Calculated properties

thermal ALD of MoSi2 on Mo/Si-terminated tetragonal MoSi2(110) from MoBr4, then SiH4, then H2, doses: 10 Pa for 2 s then 100 Pa for 10 s then 100 Pa for 10 s, with 5 s purges
functional: a mean-field microkinetic model on RPBE//rev-vdW-DF2 (worse than guessing on published processes)
remark: this model missed its lab check; growth from the precursor alone may be false; self-limited growth; the amount may depend on the film's assumed reach
net Mo loading per cycle at T = 300 °C: 11 atoms/nm²
net Si loading per cycle at T = 300 °C: 21 atoms/nm²
net Mo loading per cycle at T = 400 °C: 17 atoms/nm²
net Si loading per cycle at T = 400 °C: 33 atoms/nm²